Calculated properties

r²SCAN gives the (101) surface of Co2NiAl3 (P4/mmm) (10.7 Å film) a DOS within ~0.2 eV of EF of 0.688 states/eV per atom.
r²SCAN predicts that the (110) surface of Y3PdZn2 (P4/mmm) (9.9 Å film) has a DOS within ~0.2 eV of EF of 0.794 states/eV per atom.
GGA-PBEsol gives the (10-10) surface of IrRhPd (P-3m1) (4.7 Å film) a DOS within ~0.2 eV of EF of 1.527 states/eV per atom.
r²SCAN gives CoPt4 (I4/m) a DOS within ~0.2 eV of EF of 1.004 states/eV per atom, a spin polarization near EF of -32.77 % and a largest local spin magnetic moment μ_spin of 2.198 Bohr magnetons.
r²SCAN predicts that ScW (100) (P4/nmm) (11.2 Å film) has a DOS within ~0.2 eV of EF of 1.107 states/eV per atom.
HSE gives MAX-phase Hf2AlC (11-20) (4.9 Å film) a DOS within ~0.2 eV of EF of 0.499 states/eV per atom.
HSE gives Ag2Zn3Ga2 (C2/m) a DOS within ~0.2 eV of EF of 0.250 states/eV per atom.
WC gives alpha′-Ag3In (311) (7.5 Å film) (remark: doubtful) a DOS within ~0.2 eV of EF of 0.370 states/eV per atom.